Computed values

According to HSE12, the neutral S vacancy in a sheet of PtS2 (platinum sulfide) (simulation box of 36 atoms) (remark: doubtful) has an electron affinity of 4.8 eV.
At the r2SCAN level, substitutional vanadium on the W site in monoclinic WP2 (16.7% V substitution) shows a density of states within about 0.4 eV of the Fermi level of 0.345 states/eV per atom.
At the BLYP level, GeSi7C7Sn (space group Pmm2) shows a density of states within about 0.4 eV of the Fermi level of 0.084 states/eV per atom.
At the PBEsol level, Pb2SrCaTe4 (lead strontium calcium telluride) (space group No. 10) shows a transverse speed of sound in a polycrystal of 1.883 km/s and an elastic Debye temperature of 192.9 K.
At the HSE06 level, the (10-10) surface of ScIrSn (space group P-62m) (6.5 Å film) (remark: doubtful: it includes the strain energy of another functional's geometry) shows a surface energy of 1.7 J/m².
According to r2SCAN, substitutional P on the Se site (6-fold site) in a sheet of Bi2Se2Te (1 out of 14) (remark: doubtful: the moment doesn't fit the electron count, so bands are partly filled on this k-mesh) has a net spin moment of the cell of 0.500 μB and a largest spin moment on one atom of 0.126 μB.
At the PBEsol level, the (11-20) surface of KCuTe (potassium copper telluride) (space group No. 187) (6.6 Å slab) shows a surface energy of 0.4 J/m².
According to r2SCAN, the neutral F vacancy in CsSrF3 (cesium strontium fluoride) (space group No. 167) (simulation box of 30 atoms) has a net spin moment of the cell of 1 μB and a largest spin moment on one atom of 0.039 μB.
According to HSE06, Y substituting for In (site 2 of 2) in bixbyite In2O3 (space group Ia-3) (1 in 16) has a calculated widest gap near the Fermi level of 2.746 eV and a calculated gap between filled and empty levels of 2.746 eV. In the lab, In2O3 (Ia-3) shows an optical gap of 3.75 eV (undoped).
At the PET-OMat-S+D3(BJ) (machine-learned potential) level, Cd4Hg2MgZnTe8 (space group No. 1) shows a volume of 34 Å³ per atom.
According to SG4, the (10-10) surface of Mo2CoNi2Si4 (molybdenum cobalt nickel silicide) (space group No. 164) (6.5 Å slab) has a work function of 4.7 eV.
At the rVV10 level, ScGeTaO6 (100) (space group No. 102) (9.3 Å slab) (remark: doubtful: it includes the strain energy of another functional's geometry) shows a surface energy of 1.3 J/m².
At the HSE06 level, BeHg3Te4 (space group Amm2) shows a calculated widest gap near the Fermi level of 0.611 eV and a calculated gap between filled and empty levels of 0.611 eV.
At the BEEF-vdW level, the (010) surface of Cd4S3Se (space group C2/m) (7.7 Å film) shows an electron affinity of 5.1 eV.
According to r2SCAN+SOC, the (100) surface of CsAlH2 (cesium aluminum hydride) (space group No. 63) (11.9 Å slab) (remark: doubtful: it includes the strain energy of another functional's geometry) has a surface energy of 0.3 J/m².
At the PBEsol level, MgZnSnO4 (magnesium zinc tin oxide) (space group No. 74) shows a mean electron effective mass of 0.28 electron masses.